First-principles data

We ran r²SCAN+rVV10 on Ca- and Nb-codoped o-ZrO₂ (Pca2₁), Ca at 6.25% and Nb at 12.5% of the cation sublattice (zero stress, single Zr₂₆Nb₄Ca₂O₆₄ SQS, single domain, axis 1 ∥ long axis, axis 3 ∥ P (fluorite reference)) (remark: not checked against measurements) and found that its e33 is -1.46 C/m², its e31 is -1.88 C/m², its e32 is -1.94 C/m², its e15 is -0.17 C/m² and its e24 is 1.08 C/m².
We ran DFT-PBEsol on ZrO₂ (polar orthorhombic Pca2₁) doped with Nd on 6.25% of the cation sublattice and charge-balanced by vacancies on 1.56% of O sites (coherently strained (001) film, 0% biaxial, disorder represented by one Zr₃₀Nd₂O₆₃ quasirandom cell, single ferroelectric domain, 1-axis long, 3-axis parallel to the fluorite-referenced polarization) (remark: not checked against measurements) and found that its e33 is -1.59 C/m², its e31 is -1.36 C/m², its e32 is -1.76 C/m², its e15 is -0.24 C/m² and its e24 is 0.75 C/m².
We ran r²SCAN+rVV10 on orthorhombic Pca2_1 HfO₂:Mg (3.12% of cation sites) with compensating vacancies on 1.56% and additional uncompensated vacancies on 3.12% of the O sites (zero stress, single Hf₃₁MgO₆₁ SQS, single domain, axis 1 ∥ long axis, axis 3 ∥ P (fluorite reference)) (remark: not checked against measurements) and found that its e33 is -1.49 C/m², its e31 is -1.38 C/m², its e32 is -1.34 C/m², its e15 is -0.22 C/m² and its e24 is 0.59 C/m².
When Sr-Sn co-doped wurtzite AlN with 25% Sr and 25% Sn on the cation sites (zero pressure, one Al₂₄Sr₁₂Sn₁₂N₄₈ SQS, single-domain state) is calculated with r²SCAN+rVV10 (remark: not checked against measurements; the gap is narrow, which makes responses unsure), the e33 is 1.33 C/m², the e31 is -0.26 C/m², the e15 is -0.24 C/m² and the effective thin-film piezoelectric coefficient e31,f is -0.79 C/m².
When polar orthorhombic (Pca21) Hf0.5Zr0.5O2 with Al on 6.25% of the cation sites, Ti on 3.12% of the cation sites and compensating vacancies on 1.56% of the O sites (stress-free, one quasi-random Zr15Hf14Al2TiO63 cell, single domain, axis 1 the long one and 3 along the polarization as counted from fluorite) is calculated with DFT-HSE06 (remark: not checked against measurements), the e33 is -1.49 C/m², the e31 is -2.42 C/m², the e32 is -1.74 C/m², the e15 is -0.35 C/m² and the e24 is 0.84 C/m².
When polar orthorhombic (Pca21) ZrO2 with Al on 6.25% of the cation sites and Cl on 3.12% of the anion sites (stress-free, one quasi-random Zr30Al2O62Cl2 cell, single domain, axis 1 the long one and 3 along the polarization as counted from fluorite) is calculated with DFT-HSE06 (remark: not checked against measurements), the e33 is -1.87 C/m², the e31 is -3.12 C/m², the e32 is -2.30 C/m², the e15 is -0.55 C/m² and the e24 is 0.36 C/m².
When polar orthorhombic Hf₀.₅Zr₀.₅O₂ (space group 29) with a cation-site Ti fraction of 12.5% (coherently strained (111) film, -2% biaxial, disorder represented by one Hf₁₄Zr₁₄Ti₄O₆₄ quasirandom cell, single ferroelectric domain, 1-axis long, 3-axis parallel to the fluorite-referenced polarization) is calculated with r²SCAN+rVV10 (remark: not checked against measurements), the e33 is -2.06 C/m², the e31 is -1.91 C/m², the e32 is -2.11 C/m², the e15 is -0.31 C/m² and the e24 is 0.85 C/m².
We ran DFT-PBEsol on ZrO₂ (polar orthorhombic Pca2₁) doped with Ca on 6.25% of the cation sublattice and charge-balanced by vacancies on 3.12% of O sites (coherently strained (001) film, 0% biaxial, disorder represented by one Zr₃₀Ca₂O₆₂ quasirandom cell, single ferroelectric domain, 1-axis long, 3-axis parallel to the fluorite-referenced polarization) (remark: not checked against measurements; the polar phase is strongly distorted) and found that its e33 is 0.17 C/m², its e31 is 0.69 C/m², its e32 is -0.85 C/m², its e15 is 0.14 C/m² and its e24 is 0.82 C/m².